| formula | case | theory | remark | result |
|---|---|---|---|---|
| gas-phase reaction MoCl(NH2)4 → MoCl(NH2)3 + NH2 | - | ωB97M(2)//PBE0-D3(BJ) | not checked against measurements; a ground state's spin is unsure | bond dissociation enthalpy (BDE) at 298 K 272.4 kJ mol⁻¹ |
| gas-phase reaction ZnH(vinyl) → ZnH + vinyl | - | PBE0-D3(BJ) | not checked against measurements | bond dissociation enthalpy (BDE) at 298 K 324.4 kJ mol⁻¹; reaction entropy at 298 K and 1 bar 152 J/(mol K) |
| the gas-phase reaction SiF3(iPr-amd) → SiF3 + iPr-amd | iPr-amd: N,N'-diisopropylacetamidinato | CCSD(T)//PBE0-D3(BJ) | not checked against measurements | bond dissociation enthalpy (BDE) at 298 K 462.5 kJ mol⁻¹ |
| the gas-phase reaction GeFCl3 → GeCl3 + F | - | ωB97M(2)//PBE0-D3(BJ) | - | bond dissociation enthalpy (BDE) at 298 K 503.2 kJ mol⁻¹ |